1. OH-terminated α-cristobalite SiO$_{2}$(101) with 4.9 single Si-OH groups per nm², band of the symmetric N-C stretch of CH3 bonded to N (2 modes per cell) at the reacting site after the step O-Mo(NMe2)3* → O-MoH(NMe2)2* + MeN=CH2 (earlier: Mo(NMe2)4 binds at O-H and loses NMe2 as HNMe2), A$_{cell}$ = 1.6 nm²: rev-vdW-DF2 (remark: the product may have lower forms) ⟨d⟩ of the stretching bonds 1.464 Å
2. β-Si3N4(0001) with 6.0 NH2 and 6.0 NH per nm², band of the antisymmetric N-H stretch of NH2 bonded to Hf (the higher in wavenumber of 2 such; one mode per cell) at the reacting site after the step N-HfCl2(NH2)* + NH3 → N-HfCl(NH2)2* + HCl (earlier: HfCl4 binds at N-H and loses Cl as HCl, then NH3 replaces the grafted group's Cl with NH2, releasing HCl), 1.5 nm² cell: r2SCAN+rVV10 (remark: the product may have lower forms) ⟨d⟩ of the stretching bonds 1.012 Å, Cartesian force constant of the bonded pair projected onto the bond axis 41.7 eV/Å²
3. bare Ru(0001), band of the O-C stretch of CH3 bonded to O (one mode per cell) at the reacting site before the step OMe* → H2C=O* + H* (earlier: OMe is adsorbed alone), 1.0 nm² cell: r2SCAN+rVV10 ⟨d⟩ of the stretching bonds 1.432 Å, Cartesian force constant of the bonded pair projected onto the bond axis 17.1 eV/Å²
4. (2×1)-reconstructed Si(100) surface with each dimer atom capped by a single H, band of the symmetric C-H stretch of CH3 bonded to C (one mode per cell) at the reacting site after the step Si-H* + Ru(EtCp)(dmpd) → Si-Ru(EtCp)* + Hdmpd (dmpd = 2,4-dimethylpentadienyl), A$_{cell}$ = 1.2 nm²: rev-vdW-DF2 (remark: the product may have lower forms) ⟨d⟩ of the stretching bonds 1.103 Å
5. hydroxylated monoclinic HfO2(001), with 7.6 bridging OH per nm², band of the antisymmetric Hf-O stretch of O bonded to three Hf (mixed with the antisymmetric Hf-O stretch of O bonded to two Hf; the highest in wavenumber of 3 such; one mode per cell) at the reacting site after the step O-H* + (O)2HfCl2* → (O)3HfCl* + HCl (earlier: HfCl4 binds at O-H and loses Cl as HCl, then the grafted group loses Cl as HCl to another O-H; one surface proton had also moved), 1.1 nm² cell: rev-vdW-DF2 (remark: the product may have lower forms) ⟨d⟩ of the stretching bonds 2.069 Å